Within harmonic transition-state theory on rev-vdW-DF2, the fragmentation of surface-bound Mo(OH)Cl4 into surface-bound MoCl4 and OH on the silicon-terminated (10-11) face of MoSi2 in its hexagonal form (remark: this method missed its lab check on barriers; the surface itself rearranges) is found to have a log10 of the forward rate constant in s⁻¹ at 200 °C of 6.3, a log10 of the forward rate constant in s⁻¹ at 300 °C of 7.6, a log10 of the forward rate constant in s⁻¹ at 400 °C of 8.6 and a base-10 logarithm of the per-site reverse rate constant in s⁻¹ at 300 °C and unit coverages of 5.8.